DFT results

1. TiSi2 (Cmcm), Ru on Ti's site: PBEsol on r2SCAN geometries (remark: not checked against measurements) heat of solution of ruthenium (references: bulk Ru and bulk Ti) 2.05 eV
2. Ru at the Σ17 (410)[001] symmetric tilt grain boundary in fcc Cu, sitting substitutionally on Cu positions, solute excess counted as 1.26 solute atoms per nm²: LDA + Landauer transport (remark: the same calculation in r2SCAN missed its lab check on pure metals' clean boundaries; what a magnetic solute adds depends strongly on the functional; the functionals differ on the solute's moment; may not be converged; its magnetic state is unsure) spin-up specific resistance 0.602 fΩ m², RA of the spin-down channel alone 0.602 fΩ m²
3. aqueous [Fe(C2H4NO2)3], distorted octahedral, sextet, ligand bound by 3 amine N and 3 carboxyl O; ligand, in any protonation state: glycinate: B3LYP-D4/C-PCM with no outer waters harmonic wavenumber of the highest-frequency mode 3550 cm⁻¹
4. Re (P6<sub>3</sub>/mmc): r2SCAN bulk DOS at the Fermi level 0.708 states/(eV atom)
5. near-interfacial nitrogen vacancy in the HfO<sub>2</sub>/GaN(0001) system, d = 1.5 Å from interface 1 into GaN, (0001) Ga-face of GaN abutting HfO<sub>2</sub>, NN: 4 Ga: TASK (remark: one site in one model; one charge is only metastable; the defect moves or rebonds away from this site; includes a wider rearrangement of the stack; the same calculation in HSE06 missed its lab check) +1/0 CTL relative to the GaN VBM 4.51 eV, +1/-1 CTL relative to the GaN VBM 3.35 eV
6. antipolar orthorhombic (Pbca) HfO2 with Mg on 3.12% of the cation sites and Nb on 6.25% of the cation sites, stress-free, one quasi-random Hf29Nb2MgO64 cell: r2SCAN+rVV10 cell volume normalised by the number of cation sites 32.67 Å3
7. Sc_Hf in free-standing monolayer 1T-HfS<sub>2</sub>: dielectric-dependent range-separated hybrid r2SCAN (remark: depends on the cell's size; such values missed their lab check) (+/0) charge transition level above the VBM 0.41 eV, (+/0) charge transition level below the CBM 2.65 eV, defect level ε(+1/0) with respect to the vacuum level -7.09 eV
8. wurtzite AlN (P63mc), Ni on Al's site, charge 0, spin 3/2, about C3v symmetry, nucleus: Al with 4 N at 1.89 to 1.90 Å, 3.07 Å from the atom with the most spin, mean of 3 alike: HSE06 (remark: the isotropic part lacks core polarization) principal ²⁷Al hyperfine coupling of smallest magnitude 0.07 MHz, intermediate-magnitude principal value of the ²⁷Al hyperfine tensor -0.45 MHz, principal ²⁷Al hyperfine coupling of largest magnitude 1.69 MHz